DFT results

At the GGA-PBE level, S substituting for P (site 1 of 2) in Al3InGa2P3As3 in Cm (1 in 9) (remark: doubtful: it includes the strain energy of another functional's geometry) shows a substitution energy of 0.4 eV.